First-principles data

DFT-r2SCAN gives an O atom (bonded to 2 In and 1 Zn; 2.88 Å from the defect) at an O vacancy holding one H (charge +1; as H on metal; the missing O was bonded to 2 In and 2 Zn; nearest metals Zn at 1.9 Å, In at 2.0 Å, In at 2.4 Å, Zn at 2.5 Å and Zn at 3.8 Å) in InGaZnO₄ in the amorphous state (remark: not checked against measurements; a learned potential made the glass; without the cell's charged background, about 0.2 eV higher per unit of positive charge; with the core hole its sign may differ) a ΔE_B(O 1s, initial state) with respect to the pristine-film O average of -0.44 eV and an initial-state O 1s core-level shift (CLS) from the same atom's binding energy in the pristine structure of 0.07 eV.